Computed values

Within r2SCAN+rVV10+SOC, the neutral point defect V_Bi in Ba₄BiTeO (P2₁/m) (relative to the pure elements, supercell of 28 atoms) is found to have a formation enthalpy of 3.8 eV.

Within DFT (PBEsol), the neutral point defect V_Pt (site 3 of 4) in ScFe₂Pt₉ (P4/mmm) (relative to the pure elements, supercell of 24 atoms) (remark: not the ground state) is found to have a formation enthalpy of 1.9 eV.

Within SevenNet-l3i5 (machine-learned potential), the neutral point defect V_In in ZrInSn (Cmcm) (relative to the pure elements, supercell of 36 atoms) (remark: doubtful: it relaxed to a cell whose proportions differ from the given one's by over 8%) is found to have a formation enthalpy of 0.7 eV.

The neutral point defect V_Zn (site 3 of 3) in CaAg₂Zn₉ (C2/m) (relative to the pure elements, supercell of 36 atoms) was studied in r2SCAN+D3(BJ) (remark: doubtful: a label or description may not fit the structure that was computed), where its formation enthalpy equals 0.4 eV.

Within DFT (PBEsol), the neutral point defect V_La (7-fold site) in La₃Pt₃Ge (P-1) (relative to the pure elements, supercell of 28 atoms) is found to have a formation enthalpy of 3.4 eV.

The neutral point defect V_Ta (site 1 of 2) in Ta₂WSe₂Te₄ (P3m1) (relative to the pure elements, supercell of 36 atoms) was studied in r2SCAN+rVV10, where its formation enthalpy equals 1.8 eV.

The neutral point defect V_Cu (site 4 of 11) in Cu₁₁Sb₃ (Pm) (28-atom supercell, Cu-rich conditions) was studied in MACE-MPA-0 (machine-learned potential), where its formation enthalpy equals 0.2 eV.

The neutral point defect V_O (site 2 of 3) in BaSrSiO₄ (P2₁/m) (relative to the pure elements, supercell of 56 atoms) was studied in r2SCAN+D4, where its formation enthalpy equals 6.3 eV.

Within r2SCAN meta-GGA, the neutral point defect Sᵢ in TiSn₃S₆Se₂ (P-3m1) (relative to the pure elements, supercell of 36 atoms) (remark: doubtful: it includes the strain energy of another functional's geometry) is found to have a formation enthalpy of 1.8 eV.

The neutral point defect W_Mo in Zr₂WMo₃ (R-3m) (relative to the pure elements, supercell of 24 atoms) was studied in HSE06 hybrid DFT (remark: doubtful: it includes the strain energy of another functional's geometry), where its formation enthalpy equals 0.0 eV.

Within PET-MAD-S 1.6 (machine-learned potential), the neutral point defect V_In (site 4 of 6) in In₆GaSb₇ (P1) (relative to the pure elements, supercell of 28 atoms) is found to have a formation enthalpy of 2.7 eV.

The neutral point defect Mg_Ga in MgYGaS₄ (Imma) (relative to the pure elements, supercell of 28 atoms) was studied in SCAN (remark: doubtful: it includes the strain energy of another functional's geometry), where its formation enthalpy equals -0.4 eV.

The neutral point defect V_Sr (12-fold site) in Sr₆ZnIn (C2/m) (relative to the pure elements, supercell of 32 atoms) was studied in r2SCAN meta-GGA, where its formation enthalpy equals 1.0 eV.

Within r2SCAN meta-GGA, a neutral Co-on-Ge antisite in Co6AlGe (P4/mmm) (32-atom cell, from the pure elements) is found to have a formation enthalpy of 0.5 eV.

Within DFT-LDA, the neutral point defect Bᵢ in Sr₃Ta₄O₁₂ (Im-3) (relative to the pure elements, supercell of 38 atoms) (remark: doubtful: it includes the strain energy of another functional's geometry) is found to have a formation enthalpy of 3.7 eV.

Within HSE06 hybrid DFT, the neutral point defect V_As (site 2 of 2) in Ga₅NAs₄ (Imm2) (relative to the pure elements, supercell of 30 atoms) (remark: doubtful: it includes the strain energy of another functional's geometry) is found to have a formation enthalpy of 3.1 eV.